First-principles data

We ran DFT-r2SCAN on a free-standing 1.07 nm thick (0001) film of Ru (space group P63/mmc) (5 atomic layers, with 7.9 Cl atoms/nm² adsorbed in an ordered layer on the top face) (remark: not checked against measurements; the adsorbed atoms are so close that they probably repel and overlap) and found that its [E(slab + n Cl) − E(slab) − (n/2) E(Cl2)]/n without ZPE is -1.79 eV.

When the unimolecular decomposition of the isolated Ru(PF3)4 cation to Ru(PF3)3 + PF3⁺ is calculated with ωB97M-V//ωB97X-D3(BJ) (remark: not checked against measurements; a ground state's spin is unsure), the dissociation energy at 0 K is 5.81 eV.

We ran HISS on an N dangling bond bonded to two Si, close to the interface of Si2N2O on (001) Si (4.6 Å into the amorphous Si2N2O from interface 1, EF at the VBM of Si, vs. H2 molecules) (remark: one site in one model; not checked against measurements) and found that its E_form(q = 0) with respect to the H-passivated site is 2.43 eV and its E_form(q = -1) with respect to the H-passivated site is 2.38 eV.

We ran PBEsol ΔSCF on r2SCAN+rVV10 geometries on a surface Al atom (bonded to F and 3 N; 1.7 Å below the adsorbate-free surface's top heavy atom; one of 4 alike) beside reacted SiCl4 (split into Cl3Si (on F) and Cl (on Al)) on AlN(0001), with three F for every four top Al atoms (coverage 1.00 per nm²) (remark: its lab check passed, but had no case like this; the slab has an unscreened polarization field; the slab's own field lowers the top's lines by roughly 0.55 eV against the substrate's; its calibration, in a metal, may not carry over; other products may be lower) and found that its Al 2p3/2 binding energy (referenced to the vacuum level of the adsorbate-free surface, calibrated to one measured line) is 79.54 eV.

We ran RPBE on GaAs (space group F-43m) (in tension along [100], other stresses relaxed) (remark: the same calculation in r2SCAN missed its lab check) and found that its ideal strength in tension (first peak of the true stress vs. strain curve) is 15.7 GPa.

We ran optB88-vdW//rev-vdW-DF2 on star-C4 adsorbed on Al-terminated Al3Ta(110) (star-C4: three bare carbon atoms around a fourth) (remark: the same calculation in rev-vdW-DF2 missed its lab check) and found that its formation energy relative to CH4(g) and H2(g) is 7.30 eV.

When gaseous RuCp(allyl)⁺ (cation of: (allyl)(cyclopentadienyl)ruthenium) is calculated with ωB97M-V//ωB97X-D3(BJ), the ground-state spin multiplicity (2S + 1) is 2.

We ran optB88-vdW//rev-vdW-DF2 on the reaction AlCpCl* → Al(Cp)* + Cl* on Al-terminated γ-TiAl(110) (remark: this method puts whole depositions too far uphill) and found that its energy change of the surface reaction, each species adsorbed on its own is 0.28 eV.